{"compound": "Hg2GaAlCl4", "space_group": "Cm", "method": "r2SCAN", "hole mass (harmonic mean over directions) [m_e]": 0.234, "shear modulus (Hill average) [GPa]": 4.25, "Young's modulus (Hill average) [GPa]": 11.30, "Poisson's ratio (Hill average)": 0.329, "longitudinal speed of sound in a polycrystal [km/s]": 1.923}